DFT results

formula; space group; method; transverse speed of sound in a polycrystal [km/s]; elastic Debye temperature [K]
Ba2Sr2HfZr3O12; P-1; MACE-MPA-0+D3(BJ) (machine-learned potential); 3.628; 492.6